Simulation summary

crystal  space group  case  functional  result
Ti2SrPbO6  P4/mmm  at 2 GPa  HSE06  theoretical smallest direct gap 3.391 eV
CuZr4  C2/m  -  r2SCAN  volume 21 Å³ per atom
GaAuSc  C2/m  -  PBEsol  density of states within about 0.2 eV of the Fermi level 0.499 states/eV per atom; energy relative to the P-6m2 structure 22.07 meV/atom
Ga5Al3Ca2  Pm  -  optPBE-vdW  theoretical band gap 0.0 eV